Computed values

When a Si dopant on a N site (Si_{N}) in zinc blende boron nitride (charge +2, 3 unpaired electrons) is calculated with r2SCAN, the radial distance R of the 4 nearest B atoms from Si is 1.88 angstrom and the Si–B stretching force constant for the 4 nearest B neighbors is 16.6 eV/Å².

When an As dopant on an In site (As_{In}) in bixbyite indium sesquioxide (charge +2, on the In site with 6 O at 2.18 Å, atom: O with 1 As at 1.88 Å and 3 In at 2.25 to 2.35 Å, 1.9 Å from the defect) is calculated with PBEsol ΔSCF on r²SCAN geometries (remark: such values missed their lab check), the O 1s core-level binding energy shift from the defect-free crystal is 1.17 eV.

When a surface Ru atom (bonded to 9 Ru, and to Cl of the adsorbate; level with the adsorbate-free surface's top heavy atom; one of 7 alike) beside reacted Si2Cl6 (split into ClSi (on Ru), 3 × Cl (on Ru) and Cl2Si (on Ru)) on bare Ru(0001) (coverage 0.99 per nm²) is calculated with PBEsol ΔSCF on r²SCAN+rVV10 geometries (remark: its lab check passed, but had no case like this; other products may be lower), the Ru 3d5/2 binding energy (referenced to the Fermi level, calibrated to one measured line) is 279.74 eV and the Ru 3d5/2 binding energy shift relative to the substrate peak is -0.25 eV.

When the reaction O-H* + HfCp2Cl2 → O-Hf(C5H5)2Cl* + HCl (HfCp2Cl2 = dichlorobis(cyclopentadienyl)hafnium) on β-Si3N4(0001) with mixed OH/NH termination (6.0 and 6.0 groups per nm², respectively) (1.50 nm² cell) is calculated with rev-vdW-DF2//r²SCAN+rVV10 (remark: not checked against measurements; the slab has a lower form), the reaction energy to the adsorbed products, relative to the separated reactants is -0.16 eV, the ΔE, separated reactants → separated products is 0.18 eV, the reaction energy from the separated reactants to the separated products, with the surface annealed is -0.19 eV and the product desorption energy is 0.35 eV.